At the HSE06 level, Tm on Mg's site in magnesite (MgCO3) in R-3c (remark: 4f levels left out) shows a donor level (+/0) above E_v of 5.86 eV, a donor level (+/0) below E_c of 1.30 eV, an acceptor level (0/-) above E_v of 6.00 eV and an acceptor level (0/-) below E_c of 1.16 eV. At the r2SCAN+rVV10 level, phosphorus in P2/m, #10 shows an E_exf per unit area of 22.4 meV Å⁻², an energy cost per atom of exfoliating a layer of 83 meV atom⁻¹, an E_exf (lower-energy stacking) of 24.8 meV Å⁻², a single-layer ionization energy (IE) of 5.19 eV and a monolayer electron affinity of 4.17 eV. According to r2SCAN, the SrAg2Al3 (10-11) surface in P6/mmm, #191 (terminated by Ag over Al) has a work function of 4.12 eV. According to r2SCAN+rVV10, antimony in Cmce, #64 has a calculated electronic band gap of 0.00 eV. In experiments on Sb (amorphous), the band gap is 0.1 eV. At the r2SCAN+rVV10 with HSE06 band edges level, the Mg_{Sn} defect in orthorhombic tin selenide in Pnma, #62 (in the growth that favours it most) shows a formation energy with the Fermi level at midgap of 0.91 eV. At the HSE06 level, the S_{P}–Vac_{P} pair in cubic gallium phosphide (remark: S_P–v_P can rearrange into a lower defect; v_P can rearrange into a lower defect) shows a binding energy E_b for (S_{P}–Vac_{P})²⁺ from S_{P}⁺ + Vac_{P}⁺ (energy cost of separating the pair) of -0.13 eV. According to HSE06, the alpha-Sr2Cu(BO3)2 (001) surface (terminated by 2 O over SrB, from the bulk band edges) has an ionization energy of 5.80 eV. According to HSE06, the Mg_{Hf}–Si_{Hf} pair in ferroelectric orthorhombic hafnium oxide has a binding energy E_b for Fermi energy at mid-gap (energy cost of separating the pair) of 0.35 eV. At the r2SCAN with HSE06 band edges level, the N_{O} defect in pyrite-type zinc peroxide (in equilibrium with the phases into which the crystal would decompose) shows an energy of formation for net charge +1 with the electron chemical potential at the VBM of 2.59 eV, an energy of formation for net charge 0 with the electron chemical potential at the VBM of 3.36 eV and an energy of formation for net charge -1 with the electron chemical potential at the VBM of 5.45 eV. According to HSE06, the Cu_{i} defect in tin(IV) sulfite in P2_1/c, #14 has a double donor level (2+/+) above E_v of 0.96 eV, a double donor level (2+/+) below E_c of 3.42 eV, a transition level (+/-) above E_v of 3.32 eV and a transition level (+/-) below E_c of 1.05 eV. At the r2SCAN+rVV10 level, the HgCd2Te2Se (110) surface in Cmc2_1, #36 (terminated by HgCdTeSe over Cd) shows a specific surface energy of 0.30 J/m^2. According to HSE06, tin sesquioxide in R-3, #148 has a calculated band gap of the monolayer of 3.97 eV.